CrFeIr2 in Pmmm, No. 47; r2SCAN; electric field gradient (EFG) Vzz at iridium nuclei: 12.8 ×10²¹ V/m²; ηQ(Ir): 0.06; modulus of the iridium nuclear quadrupole coupling e²Qq/h: 253 MHz; max. NQR freq. (Ir): 127 MHz